Simulation summary

Formula; Symmetry; Case; Functional; Excess volume per unit fault area, ΔV/A [Å]; Potential energy offset for electrons across the fault, cation-face side minus anion-face side [eV]
silicon carbide; #216; (111) ESF; r²SCAN; 0.015; 0.253